{"compound": "Na6OTe2", "space_group": "#164", "system": "ion: Na, by: vacancy, directions: 1", "method": "a search for hops corrected in HSE06 (with a learned potential, which alone relaxed some or all structures)", "activation energy for sodium migration by the vacancy mechanism along the most favourable path, calculated with HSE06 [eV]": 0.10}